Calculated properties

Calculations on a cobalt-on-silicon substitution in 4H-SiC (#186) (4H polytype, hexagonal (h) Si site, charge +1, no free-carrier scattering, 1e20 defects/cm³, averaged over directions) with r2SCAN + T-matrix and Boltzmann transport (remark: this method missed its lab check on dopants that give free carriers; the defect's scattering is probably a little low) yield a LTC at 300 K with a 20 nm boundary MFP of 25.0 W/(m K), a LTC at 300 K with a 100 nm boundary MFP of 54.4 W/(m K) and a LTC at 300 K with a 1000 nm boundary MFP of 109 W/(m K).
Calculations on the chlorine interstitial in aluminum nitride AlN (charge +1, no free-carrier scattering, 1e20 defects/cm³, averaged over directions) with HSE06 (partly with r2SCAN force constants) + T-matrix and Boltzmann transport (remark: the same calculation in r2SCAN missed its lab check on dopants that give free carriers; the defect's scattering is probably a little low) yield a LTC at 300 K with a 20 nm boundary MFP of 26.2 W/(m K), a LTC at 300 K with a 100 nm boundary MFP of 50.1 W/(m K) and a LTC at 300 K with a 1000 nm boundary MFP of 79.1 W/(m K).